Simulation summary

Cu3Au-type PtNi₃, -2% (110) biaxial strain | MEAM (force field) | lowest optical phonon at the zone centre (negative if imaginary): 159.8 cm⁻¹
In₂Al₂N₃P [P3m1] | SevenNet-l3i5 (machine-learned potential) | lowest optical phonon at the zone centre (negative if imaginary): 35.30 cm⁻¹
BiInSb₂S₆ [Cm] | r2SCAN+D3(BJ) | lowest optical phonon at the zone centre (negative if imaginary): 49.56 cm⁻¹
PdAu₂In [Fm-3m] | PET-OMAD-S (machine-learned potential) | lowest optical phonon at the zone centre (negative if imaginary): 92.14 cm⁻¹
LiO [P42/mnm], -0.8% uniaxial strain along [100] | BLYP | lowest optical phonon at the zone centre (negative if imaginary): 136.6 cm⁻¹
Hf2Ta3VC6 [P3m1] | PBEsol | lowest optical phonon at the zone centre (negative if imaginary): 79.80 cm⁻¹
Sb₃Se₂ [R-3m], -2.4% (0001) biaxial strain | r²SCAN | lowest optical phonon at the zone centre (negative if imaginary): 26.49 cm⁻¹
Mg₃Nb₂O₈ [C2/m], ε_[001] = -1.5%, uniaxial | r²SCAN | lowest optical phonon at the zone centre (negative if imaginary): 124.8 cm⁻¹
Pb₂SiS₄ (lead thiosilicate) [P2₁/m] | r²SCAN | lowest optical phonon at the zone centre (negative if imaginary): -63.87 cm⁻¹
alpha-anhydrous magnesium chloride | PBEsol+D3 | lowest optical phonon at the zone centre (negative if imaginary): 163.3 cm⁻¹
Ba2Sn3O8 [C2/m] | r²SCAN | lowest optical phonon at the zone centre (negative if imaginary): 93.78 cm⁻¹
YOs₂P₂ [I4/mmm] | HSE06 | lowest optical phonon at the zone centre (negative if imaginary): 91.84 cm⁻¹
LuZnSn₂ [P4/nmm] | r²SCAN | lowest optical phonon at the zone centre (negative if imaginary): 43.95 cm⁻¹
ordered BeMg₀.₅Hg₀.₅Se₂ [I-4] | PBEsol | lowest optical phonon at the zone centre (negative if imaginary): 55.39 cm⁻¹ | mean electronic relative permittivity: 7.196 | long-wavelength refractive index (mean over directions): 2.683 | birefringence (extraordinary less ordinary index): -0.148
Al₂S₃ (dialuminum trisulfide) [R-3c], pressurized to 4 GPa | PET-MAD-S 1.6 (machine-learned potential) | lowest optical phonon at the zone centre (negative if imaginary): 179.8 cm⁻¹
ordered V₃Mo₀.₅W₁.₅ [Amm2], same cell size and shape as Nb₆MoW₃ | PET-MAD-S 1.6 (machine-learned potential) | lowest optical phonon at the zone centre (negative if imaginary): 75.49 cm⁻¹